SCAN run on A15 Mo3Al (Pm-3n) finished: density of states within about 0.4 eV of the Fermi energy = 0.432 states/eV per atom
DFT-PBEsol run on Pt2Rh4Sc2B (I4/mmm) finished: density of states within about 0.4 eV of the Fermi energy = 0.625 states/eV per atom
DFT-PBEsol run on ordered Sn0.3125Ge0.5625Si0.125 (Cm), neutral Sn antisite on the Ge site (site 7 of 9), supercell of 48 atoms (remark: doubtful: it relaxed to a cell whose proportions differ from the given one's by over 8%) finished: density of states within about 0.4 eV of the Fermi energy = 0.121 states/eV per atom
HISS run on PdPtZrMg (F-43m), neutral Pd antisite on the Zr site, supercell of 32 atoms finished: density of states within about 0.4 eV of the Fermi energy = 0.445 states/eV per atom
DFT-HSE06 run on TaWSSe3 (P-3m1), neutral S vacancy, 36-atom cell finished: density of states within about 0.4 eV of the Fermi energy = 0.291 states/eV per atom
DFT-HSE06 run on Al6Rh2CoRu3 (Cmmm), neutral vacancy on the Al sublattice (14-fold site), supercell of 36 atoms finished: density of states within about 0.4 eV of the Fermi energy = 0.368 states/eV per atom
DFT-PBEsol run on BiInCuCo (Pmn21) finished: density of states within about 0.4 eV of the Fermi energy = 0.668 states/eV per atom, GH = 40.82 GPa, aggregate Young's modulus Y (VRH) = 108.3 GPa, Poisson's ratio from the Hill-averaged bulk and shear moduli = 0.327, polycrystalline longitudinal sound velocity = 3.861 km/s, aggregate shear-wave velocity VS = 1.957 km/s
WC run on Ni2ZrHf2Si3 (C2/m), Ga incorporated on the Si sublattice (next to 1 Hf, 3 Ni, 1 Si and 4 Zr), 8.33% Ga substitution finished: density of states within about 0.4 eV of the Fermi energy = 0.567 states/eV per atom
DFT-HSE06 run on Y2InN (R-3m), P substituting for N, 1 in 7 finished: density of states within about 0.4 eV of the Fermi energy = 0.411 states/eV per atom
MS2 run on Ni5Sc (P6/mmm), Mn incorporated on the Ni sublattice (6-fold site), 10% Mn substitution finished: density of states within about 0.4 eV of the Fermi energy = 0.835 states/eV per atom, spin polarisation in the vicinity of the Fermi level = -37.03 %, total spin moment per cell = 6.798 μB, maximum local spin moment = 3.297 μB
DFT-r2SCAN run on AlPt7 (Fm-3m) finished: density of states within about 0.4 eV of the Fermi energy = 0.939 states/eV per atom
DFT-HSE06 run on ordered SrSi0.25Ge0.75 (Pmm2), Al incorporated on the Ge sublattice (site 1 of 3), 1 of 12 replaced finished: density of states within about 0.4 eV of the Fermi energy = 0.253 states/eV per atom
DFT-PBEsol run on Al4CuMo (I4/mmm) finished: density of states within about 0.4 eV of the Fermi energy = 0.181 states/eV per atom
MS-B86bl run on Pd3ScMg2 (P4/mmm), neutral vacancy on the Pd sublattice (next to 4 Mg, 6 Pd and 4 Sc), supercell of 24 atoms finished: density of states within about 0.4 eV of the Fermi energy = 0.461 states/eV per atom
BEEF-vdW run on Ir5TiMg2B2 (P4/mbm), Nb incorporated on the Ti sublattice, 1 of 4 replaced finished: density of states within about 0.4 eV of the Fermi energy = 0.215 states/eV per atom
DFT-PBEsol run on NbZr3C4 (Cmmm), neutral H interstitial, supercell of 32 atoms finished: density of states within about 0.4 eV of the Fermi energy = 0.257 states/eV per atom
vdW-DF3-opt1 run on RhPd4Zn5 (P4/mmm), Cd substituting for Zn (site 1 of 3), 1 in 20 finished: density of states within about 0.4 eV of the Fermi energy = 0.292 states/eV per atom
MS-PBEl run on TaCo2Al (Fm-3m), Bi substituting for Ta, 1 in 8 finished: density of states within about 0.4 eV of the Fermi energy = 0.243 states/eV per atom, spin polarisation in the vicinity of the Fermi level = 90.98 %, total spin moment per cell = 16 μB, maximum local spin moment = 1.197 μB
DFT-HSE06 run on Bi5GaBa2 (I4mm), neutral N interstitial, supercell of 32 atoms finished: density of states within about 0.4 eV of the Fermi energy = 0.388 states/eV per atom
r2SCAN+rVV10+SOC run on tantalum disulfide (R-3m), Ge incorporated on the S sublattice (site 1 of 2), 25% Ge substitution finished: density of states within about 0.4 eV of the Fermi energy = 0.469 states/eV per atom
DFT-r2SCAN run on InRh2La2 (P4/mbm) finished: density of states within about 0.4 eV of the Fermi energy = 0.597 states/eV per atom
DFT-PBEsol run on ZnBaGe (Cmcm) finished: density of states within about 0.4 eV of the Fermi energy = 0.405 states/eV per atom
DFT-PBEsol run on Sn3Cu2Au (P-3m1) finished: density of states within about 0.4 eV of the Fermi energy = 0.326 states/eV per atom
r2SCAN+rVV10 run on ordered CuSn0.5Ge0.5O3 (Pmm2) finished: density of states within about 0.4 eV of the Fermi energy = 0.361 states/eV per atom
DFT-r2SCAN run on Ru9Ir5 (P3m1), Cu substituting for Ir (site 2 of 5), 6.67% Cu finished: density of states within about 0.4 eV of the Fermi energy = 0.874 states/eV per atom
DFT-r2SCAN run on HgAu2Li2Hf (Cm) finished: density of states within about 0.4 eV of the Fermi energy = 0.371 states/eV per atom, GH = 21.98 GPa, aggregate Young's modulus Y (VRH) = 59.11 GPa, highest Γ-point phonon frequency of the simulation cell = 387.6 cm⁻¹, Poisson's ratio from the Hill-averaged bulk and shear moduli = 0.345, polycrystalline longitudinal sound velocity = 2.761 km/s
rVV10 run on 1T-niobium diselenide (P-3m1) finished: density of states within about 0.4 eV of the Fermi energy = 0.568 states/eV per atom
DFT-HSE06 run on Fe4Co5Al3 (Imm2) finished: density of states within about 0.4 eV of the Fermi energy = 0.231 states/eV per atom, spin polarisation in the vicinity of the Fermi level = 7.33 %, maximum local spin moment = 3.224 μB
DFT-HSE06 run on BaPt2 (Fd-3m), Cu substituting for Pt, 1 in 16 finished: density of states within about 0.4 eV of the Fermi energy = 0.352 states/eV per atom
r2SCAN+D3(BJ) run on Ir4Ba3Ge16 (Fmmm), neutral vacancy on the Ge sublattice (site 4 of 4), supercell of 46 atoms finished: density of states within about 0.4 eV of the Fermi energy = 0.414 states/eV per atom
WC run on D019 InNi3 finished: density of states within about 0.4 eV of the Fermi energy = 1.217 states/eV per atom, spin polarisation in the vicinity of the Fermi level = -16.21 %, maximum local spin moment = 0.155 μB
DFT-PBEsol run on Ti2CaO4 (Cmcm), Ba incorporated on the Ti sublattice, 1 of 12 replaced finished: density of states within about 0.4 eV of the Fermi energy = 0.398 states/eV per atom